DFT results

Crystal & Symmetry & System & Functional & Result \\
\hline
Cd4ZnS3Se2 & R3m & +2.4% biaxial strain in the (0001) plane & r²SCAN & volume 26.3 Å³/atom \\
GeSi5 & Pmma, No. 51 & [010] axis strained uniaxially by -0.8% & GGA-PBE & volume 20.8 Å³/atom \\
HfFe6Ga6 & Immm, No. 71 & (001)-plane biaxial strain: +3% & PET-OMat-S (machine-learned potential) & volume 14.4 Å³/atom \\
Rb2TaNbO6 & P4/mmm & - & MACE-MPA-0 (machine-learned potential) & elastic constant C44 102.2 GPa; Poisson's ratio (Hill average) 0.227; longitudinal speed of sound in a polycrystal 6.969 km/s; transverse speed of sound in a polycrystal 4.142 km/s; elastic Debye temperature 571.3 K \\
LaY4N5 & R-3m & - & GGA-PBE & shear modulus (Hill average) 105.2 GPa; Young's modulus (Hill average) 255.7 GPa; elastic constant C11 286.6 GPa; elastic constant C12 79.19 GPa; elastic constant C13 78.27 GPa \\
Ba2ZrTiO6 & I4mm & on the lattice of Pb2ZrTiO6 & LDA & static dielectric constant 104.2 \\
WReS2Se2 & P-6m2, No. 187 & (11-20)-plane biaxial strain: -0.8% & PBE+D3(BJ) & volume 17.8 Å³/atom \\
TaNbN & Cm, No. 8 & - & GGA-PBE & density of states within about 0.2 eV of the Fermi level 0.363 states/eV per atom \\
Au2Bi & Fd-3m & - & GGA-PBEsol & density of states within about 0.2 eV of the Fermi level 0.227 states/eV per atom; shear modulus (Hill average) 28.68 GPa; Young's modulus (Hill average) 79.86 GPa; elastic constant C11 154.5 GPa; elastic constant C12 107.7 GPa; elastic constant C44 32.86 GPa \\
cubic perovskite PbHfO3 & - & Pmmm prior to relaxation & GGA-PBE & energy relative to the Pm-3m structure 0.00 meV/atom; Poisson's ratio (Hill average) 0.279; longitudinal speed of sound in a polycrystal 5.312 km/s; transverse speed of sound in a polycrystal 2.942 km/s; elastic Debye temperature 400.3 K \\
K2AgCoF6 & Fm-3m, No. 225 & - & MACE-MPA-0 (machine-learned potential) & lowest optical phonon at the zone centre (negative if imaginary) -69.33 cm⁻¹ \\
In2Al4AsPSb4 & P3m1, No. 156 & - & GGA-PBE & density 4.389 g/cm³; mean distance to the nearest neighbour 2.618 Å; lattice constant a 4.351 Å; lattice constant c 21.47 Å; mean distance from the In site to its 4 nearest neighbours 2.767 Å \\
zinc-blende SiGe & - & - & GGA-PBE & shear modulus (Hill average) 57.01 GPa; Young's modulus (Hill average) 136.1 GPa; elastic constant C11 131.8 GPa; elastic constant C12 45.16 GPa; elastic constant C44 68.51 GPa \\
WMoS4 & P-6m2, No. 187 & (0001)-plane biaxial strain: -1% & PET-OMat-S+D3(BJ) (machine-learned potential) & volume 17.3 Å³/atom \\
CdCoO2 & R-3m, No. 166 & (11-20)-plane biaxial strain: -2.4% & GGA-PBEsol & volume 10.9 Å³/atom \\
Al2NP & P3m1, No. 156 & (0001)-plane biaxial strain: -2% & AM05 & lowest optical phonon at the zone centre (negative if imaginary) 144.5 cm⁻¹ \\